AlAsGaSb in P3m1, (0001) in-plane biaxial strain of -2% / PBE+D4 / volume: 24.8 Å³/atom
InN₂Sc in P4/mmm / DFT (PBE) / shear modulus (Hill average): 111.5 GPa / Young's modulus (Hill average): 276.6 GPa / elastic constant C11: 354.3 GPa / elastic constant C12: 66.85 GPa / elastic constant C13: 120.1 GPa
PtS₈Zr₃ in R3̄m, (112̄0) in-plane biaxial strain of -2% / DFT (PBE) / lattice constant a: 7.320 Å / lattice constant c: 16.88 Å / density: 4.542 g/cm³ / mean distance to the nearest neighbour: 2.491 Å / shortest distance from Zr to its first shell of neighbours: 2.549 Å / longest distance from Zr to its first shell of neighbours: 2.583 Å
Eu₂O₆SnTi in P4/mmm / HSE06 hybrid DFT / net magnetic moment: 1.40 μB/atom
Cu₆GaPt in P4/mmm, (110) in-plane biaxial strain of -2% / RPBE / calculated band gap: 0.00 eV
paraelectric LiNbO₃ in R3̄c / SCAN (remark: doubtful) / mean electron effective mass: 0.63 m_e
Cl₃Cu₄I in P4̄3m / GLLB-SC / calculated smallest direct gap: 2.316 eV
CoGe₆NiRu in P3m1, +5.4% shear deformation between [11̄00] and [0001] / DFT (PBEsol) / density of states within about 0.2 eV of the Fermi level: 0.452 states/eV per atom / energy relative to the unstrained cell: 5.512 meV/atom / shear stress: 2.068 GPa
NbSi₄W in C2/m / BLYP / formation energy: -0.06 eV/atom
Al₅Co₃Rh₂ in P6̄m2 / PET-OMat-S (machine-learned potential) / volume: 14.1 Å³/atom
Ga6TeSe2S3, sheet, +0.8% uniaxial strain along a shortest lattice vector / r2SCAN+D3(BJ) (remark: doubtful) / electron affinity: 4.00 eV
BaCaO₆Ti₂ in Fm3̄m, (111) in-plane biaxial strain of -1.5% / DFT (PBEsol) (remark: doubtful: the result may have an error that comes from the set-up or the analysis) / mean electron effective mass: 0.54 m_e
AgSn₄ in P6̄m2 / DFT (PBE) (remark: doubtful) / density of states within about 0.2 eV of the Fermi level: 0.400 states/eV per atom
GaIn₂O₆Sc in R3, (0001) in-plane biaxial strain of +3% / DFT (PBEsol) / energy relative to the unstrained cell: 22.07 meV/atom / mean in-plane stress, positive in tension: 9.797 GPa
Hf₂S₃Se₃Sn, sheet / DFT (PBE) / hole mass (harmonic mean over directions): 0.240 m_e
H₈InN₄Rb in P4/n / DFT (PBEsol) / mean electron effective mass: 0.41 m_e